Computed values

According to HSE06, ZrVMo2N4 (P-1) (remark: doubtful: it includes the strain energy of another functional's geometry) has an energy relative to the P2/m order with 44% unlike pairs of -37.01 meV/atom.